{"compound": "lanthanum yttrium oxide", "space_group": "P3̄m1", "system": "+3.6% biaxial strain in the (0001) plane", "method": "HSE06@PBE", "computed band gap [eV]": 5.25}
{"compound": "hexagonal potassium bismuthide", "space_group": "P6₃/mmc", "system": "on the lattice of K3Sb", "method": "DFT (r2SCAN)", "computed band gap [eV]": 0.52}